According to the study of a defect (r2SCAN, against HSE06's band edges), the point defect Na_i in zinc-blende cadmium(II) selenide has a defect formation energy for a midgap Fermi level, minimized over the allowed atomic chemical potentials of -0.05 eV and an energy to form the interstitial from its elemental reservoir at a mid-gap Fermi level of -1.28 eV.
According to the study of a defect (r2SCAN, against HSE06's band edges), the point defect Ag_i in verbeekite (palladium diselenide) has a defect formation energy for a midgap Fermi level, minimized over the allowed atomic chemical potentials of 0.93 eV and an energy to form the interstitial from its elemental reservoir at a mid-gap Fermi level of 0.81 eV.
At the the study of a defect (r2SCAN, against HSE06's band edges) level, the point defect Mo_Ti in PX-phase lead(II) titanate shows a defect formation energy for a midgap Fermi level, minimized over the allowed atomic chemical potentials of -0.50 eV.
At the the study of a defect (r2SCAN, against HSE06's band edges) level, the point defect Hg_Ga in ZnInGaO4 (IGZO) [R3m, #160] shows a defect formation energy for a midgap Fermi level, minimized over the allowed atomic chemical potentials of 2.43 eV.
At the the study of a defect (r2SCAN, against HSE06's band edges, with one trapped carrier's self-interaction removed) level, the point defect Li_Ga in Ga3AlP4 [I-42m, #121] shows a defect formation energy for a midgap Fermi level, minimized over the allowed atomic chemical potentials of 1.54 eV.
At the the study of a defect (r2SCAN+rVV10, against HSE06's band edges, with one trapped carrier's self-interaction removed) level, the point defect Cu_Zn in CdZn4Te5 [P3m1, #156] shows a defect formation energy for a midgap Fermi level, minimized over the allowed atomic chemical potentials of -0.28 eV.
At the the study of a defect (r2SCAN+rVV10, against HSE06's band edges) level, the point defect As_Se in Nd5AgSe8 [I-4, #82] shows a defect formation energy for a midgap Fermi level, minimized over the allowed atomic chemical potentials of 1.47 eV.
According to the study of a defect (r2SCAN, against HSE06's band edges, with one trapped carrier's self-interaction removed), the point defect Mo_Sn in α-PbO2-type tin(IV) oxide [Pbcn, #60] has a defect formation energy for a midgap Fermi level, minimized over the allowed atomic chemical potentials of -1.89 eV.
At the the study of a defect (r2SCAN+rVV10, against HSE06's band edges) level, the point defect Zn_i in PbSnTe2 [P4/mmm, #123] shows a defect formation energy for a midgap Fermi level, minimized over the allowed atomic chemical potentials of 1.77 eV and an energy to form the interstitial from its elemental reservoir at a mid-gap Fermi level of 1.27 eV.
According to the study of a defect (r2SCAN, against HSE06's band edges), Ir on Si's site in Mg2Si2As3P [C2] has a defect formation energy for a midgap Fermi level, minimized over the allowed atomic chemical potentials of 3.52 eV and a defect formation energy E_f (most stable site, E_F at mid-gap, growth conditions favoring the defect) of 3.52 eV.
At the the study of a defect (r2SCAN, against HSE06's band edges) level, the point defect Pd_Ga in InGa3N4 [Cm, #8] shows a defect formation energy for a midgap Fermi level, minimized over the allowed atomic chemical potentials of 5.48 eV and a defect formation energy E_f (most stable site, E_F at mid-gap, growth conditions favoring the defect) of 5.48 eV.
According to the study of a defect (r2SCAN, against HSE06's band edges), interstitial F in Sr2Zr7O16 [R-3] has a defect formation energy for a midgap Fermi level, minimized over the allowed atomic chemical potentials of 1.18 eV and an energy to form the interstitial from its elemental reservoir at a mid-gap Fermi level of -2.33 eV.
According to the study of a defect (r2SCAN, against HSE06's band edges), the point defect Ti_B in B4C (tetraboron carbide) [Cm, #8] has a defect formation energy for a midgap Fermi level, minimized over the allowed atomic chemical potentials of 4.32 eV.
According to the study of a defect (r2SCAN, against HSE06's band edges), the point defect Sb_S in CuSCN (cuprous thiocyanate) [P63mc, #186] has a defect formation energy for a midgap Fermi level, minimized over the allowed atomic chemical potentials of 1.87 eV.
According to the study of a defect (r2SCAN+rVV10, against HSE06's band edges), the point defect Cu_Mg in Mg3CdSe4 [P-43m, #215] has a defect formation energy for a midgap Fermi level, minimized over the allowed atomic chemical potentials of 0.73 eV.
At the the study of a defect (r2SCAN, against HSE06's band edges) level, the point defect Mg_i in pyrochlore scandium pyrosilicate [Fd-3m, #227] shows a defect formation energy for a midgap Fermi level, minimized over the allowed atomic chemical potentials of 3.27 eV and an energy to form the interstitial from its elemental reservoir at a mid-gap Fermi level of 1.52 eV.
At the the study of a defect (r2SCAN, against HSE06's band edges) level, the point defect Co_i in A-type dysprosium sesquioxide shows a defect formation energy for a midgap Fermi level, minimized over the allowed atomic chemical potentials of 3.01 eV and an energy to form the interstitial from its elemental reservoir at a mid-gap Fermi level of 3.01 eV.
According to the study of a defect (r2SCAN, against HSE06's band edges), the point defect P_Si in 4H-carborundum [P63mc, #186] has a defect formation energy for a midgap Fermi level, minimized over the allowed atomic chemical potentials of 0.18 eV.
At the the study of a defect (r2SCAN, against HSE06's band edges) level, N on S's site in MgS [F-43m] shows a defect formation energy for a midgap Fermi level, minimized over the allowed atomic chemical potentials of 1.62 eV.
At the the study of a defect (r2SCAN, against HSE06's band edges) level, the point defect Na_i in Mg2SnGeN4 [Pmn21, #31] shows a defect formation energy for a midgap Fermi level, minimized over the allowed atomic chemical potentials of 1.88 eV and an energy to form the interstitial from its elemental reservoir at a mid-gap Fermi level of 1.28 eV.
According to the study of a defect (r2SCAN, against HSE06's band edges), the point defect Li_i in BaCa6O(PO4)4 [R-3m, #166] has a defect formation energy for a midgap Fermi level, minimized over the allowed atomic chemical potentials of 0.72 eV and an energy to form the interstitial from its elemental reservoir at a mid-gap Fermi level of -0.44 eV.
At the the study of a defect (r2SCAN, against HSE06's band edges) level, the point defect O_i in AgCuCdGeSe4 [I-4, #82] shows a defect formation energy for a midgap Fermi level, minimized over the allowed atomic chemical potentials of 2.18 eV and an energy to form the interstitial from its elemental reservoir at a mid-gap Fermi level of -0.55 eV.
According to the study of a defect (r2SCAN, against HSE06's band edges), the point defect Co_i in lithium niobite (LiNbO2) has a defect formation energy for a midgap Fermi level, minimized over the allowed atomic chemical potentials of 6.01 eV and an energy to form the interstitial from its elemental reservoir at a mid-gap Fermi level of 6.01 eV.
According to the study of a defect (r2SCAN, against HSE06's band edges), the point defect Cd_i in olivine-type dicalcium germanate has a defect formation energy for a midgap Fermi level, minimized over the allowed atomic chemical potentials of 1.94 eV and an energy to form the interstitial from its elemental reservoir at a mid-gap Fermi level of 1.94 eV.